Calculated properties

An As-on-N substitution (As_{N}) (site 1 of 3) in In₂Al₂N₃P [Pm] (1 out of 12) was studied in PET-OMat-S (machine-learned potential), where its substitutional energy equals 0.16 eV.
Within LDA, ordered CsNa₀.₅Li₀.₅Te₀.₅Se₀.₅ [I2₁2₁2₁] is found to have an electron effective mass m* of 0.22 m₀.
Within PBEsol, a Re-on-vanadium substitution (Re_{V}) in A15 V₃Au (1 out of 24) is found to have a substitutional energy of 0.15 eV.
lanthanum platinum iodide (LaPtI) [P3̄m1] was studied in mBEEF, where its direction-averaged hole mass mh (harmonic mean) equals 0.921 m₀.
Within PBEsol, intermetallic MnCo₂Al₃ [P4/mmm] is found to have a DOS near EF (about ±0.4 eV) of 0.531 states/eV per atom, a spin polarization around the Fermi energy of -21.80 % and a highest spin moment of any atom of 1.955 Bohr magnetons.
A Mn-on-Zn substitution (Mn_{Zn}) in zinc molybdenum oxide (ZnMoO₄) [P2/c] (1 out of 4) was studied in WC, where its total magnetization of the cell equals 5 Bohr magnetons and its highest spin moment of any atom equals 4.233 Bohr magnetons.
the intermetallic Nb₆Mn₅Ru (001) surface [Immm] (d_slab = 19.4 Å) was studied in HSE06, where its E_vac − EF equals 4.52 eV.
Within MACE-MPA-0 (machine-learned potential), Y3PtAl3Ge2 [P-62m] is found to have a mean atomic volume of 20.2 A^3/atom.
the intermetallic TaPt₂ (001) surface [Cmcm] (d_slab = 9.5 Å) was studied in PBEsol, where its DOS near EF (about ±0.2 eV) equals 0.579 states/eV per atom.
strontium titanium fluoride (SrTiF₅) [C2/c] was studied in r²SCAN, where its lattice parameter along the a axis equals 6.800 angstrom, its unit-cell edge length b equals 7.229 angstrom and its c-axis length equals 7.584 angstrom.
Within HSE06, a Ru-on-Os substitution (Ru_{Os}) (site 2 of 2) in osmium silicide (OsSi₂) [Cmce] (1 out of 8) is found to have a calculated largest spacing between adjacent energy levels near the Fermi level of 1.507 eV and a calculated energy gap between occupied and unoccupied states of 1.507 eV. As measured, undoped OsSi2 (orthorhombic, Cmce) has a band gap of 1.4 eV.
Within r2SCAN+rVV10+SOC, an Al-on-Si substitution (Al_{Si}) (next to 2 Ag and 1 Si) in yttrium silver silicide (Y₃Ag₂Si₄) [C2/m] (1 out of 12) is found to have a DOS near EF (about ±0.4 eV) of 0.373 states/eV per atom.
palladium ruthenium fluoride (PdRuF₆) [R3̄] was studied in PBEsol, where its DOS near EF (about ±0.4 eV) equals 0.663 states/eV per atom and its highest spin moment of any atom equals 1.048 Bohr magnetons.
Within PET-OMat-S (machine-learned potential), ordered ZnSe₀.₅Te₀.₅ [I4̄2d] is found to have a C44 of 32.84 GPa, a Hill-averaged Poisson ratio of 0.289, a vL (polycrystal) of 3.874 km/s, a transverse sound velocity vt of the polycrystalline aggregate of 2.112 km/s and a Debye temperature derived from elastic moduli of 235.3 K.
intermetallic WRu₅ [P6̄2m] was studied in MACE-MPA-0 (machine-learned potential), where its Voigt–Reuss–Hill shear modulus equals 174.6 GPa, its aggregate Young's modulus Y (VRH) equals 452.0 GPa, its C11 equals 612.8 GPa, its C12 equals 241.5 GPa, its C13 equals 230.9 GPa and its C33 equals 662.3 GPa.
The (010) surface of In2B2As3Sb [Cm] (3.7 Å film) was studied in MACE-MPA-0 (machine-learned potential), where its E_surf equals 0.28 J m-2.
The (112̄0) surface of titanium vanadium nickel silicide (TiV₂NiSi₂) [R3̄m] (d_slab = 7.4 Å) was studied in LDA (remark: doubtful: it includes the strain energy of another functional's geometry), where its E_surf equals 1.65 J m-2.
Within MS-PBEl, Ag2GaAl4 [R-3m] (remark: doubtful: it includes the strain energy of another functional's geometry) is found to have a formation energy of -0.08 eV/atom.
Within HSE06, Cs₂PoBr₆ [Fm3̄m] is found to have a calculated largest spacing between adjacent energy levels near the Fermi level of 3.336 eV and a calculated energy gap between occupied and unoccupied states of 3.336 eV.
A neutral Hf interstitial (Hfᵢ) in manganese hafnium fluoride (MnHfF₆) [Fm3̄m] (supercell size: 32 atoms) was studied in HSE06, where its calculated energy gap between occupied and unoccupied states equals 1.480 eV, its total magnetization of the cell equals 24 Bohr magnetons and its highest spin moment of any atom equals 4.441 Bohr magnetons.
A (110) film of Sc4PdIn3 (about 9 Å thick (on the ordered crystal's own axes), with Tl for the outermost In) was studied in PBEsol, where its mean nearest-neighbor separation equals 2.928 angstrom, its thickness t measured between outermost atomic centres equals 7.184 angstrom and its distance from a substituent to the closest unsubstituted atom of the slab equals 3.049 angstrom.
Within HSE06, Te substituting for Hg in Cu2HgSiSe4 [Pmn21] (1 in 4) is found to have a calculated largest spacing between adjacent energy levels near the Fermi level of 0.497 eV, a calculated energy gap between occupied and unoccupied states of 0.497 eV, a total magnetization of the cell of 2 Bohr magnetons and a highest spin moment of any atom of 0.565 Bohr magnetons.
Within r2SCAN+rVV10, a neutral N monovacancy (V_{N}) (site 1 of 2) in Hf₄CN₃ [P4/mmm] (relative to the pure elements, supercell of 32 atoms) is found to have a ΔEf of 3.77 eV.
A free-standing 2D crystal of CaO₄Cl₂ [Ccce] (1L) was studied in HISS, where its electron affinity (EA) equals 0.65 eV.